Simulation summary

At the DFT-r2SCAN level, a (0 0 1)-oriented orthorhombic Rb2BiMoO8P surface [Ibca] (outermost layer 2 O, subsurface Mo) shows a tensile surface stress τ averaged over in-plane directions of 0.1 N/m.
At the DFT-r2SCAN level, a (10-11)-oriented rhombohedral Zn3RuSc2 surface [R-3m] (outermost layer Sc, subsurface Zn) shows a work function φ of 3.71 eV.